Calculated properties

Task: estimate the r²SCAN+rVV10 result for the reaction N-H* + Si(OMe)4 → N-Si(OMe)3* + MeOH (first ligand exchange) on β-Si3N4(0001) with NH2 at 6.0 × 10¹⁴ cm⁻² and NH at 6.0 × 10¹⁴ cm⁻² (1.50 nm² supercell).
Answer: TS bond length of the new H-O bond 1.23 Å, TS bond length of the new Si-N bond 1.81 Å, TS bond length of the scissile N-H bond 1.25 Å, TS bond length of the scissile Si-O bond 2.09 Å and saddle-point imaginary-mode frequency (lower bound) 952 cm-1